Computed values

tetragonal ordered Cs0.25K0.25Rb0.5CaAs (I4mm) | r2SCAN+rVV10 | photon energy at which the absorption coefficient reaches 10 μm⁻¹: 2.563 eV | power reflection coefficient at 589 nm: 24.35 % | refractive index at 589 nm: 2.948 | extinction coefficient κ (λ = 589 nm): 0.031 | refractive index at 193 nm: 0.926 | extinction coefficient κ (λ = 193 nm): 1.089
Ca6Sn2NF (Fm-3m) | DFT (PBEsol) | photon energy at which the absorption coefficient reaches 10 μm⁻¹: 0.936 eV | power reflection coefficient at 589 nm: 40.80 % | refractive index at 589 nm: 3.515 | extinction coefficient κ (λ = 589 nm): 1.834 | refractive index at 193 nm: 0.713 | extinction coefficient κ (λ = 193 nm): 1.417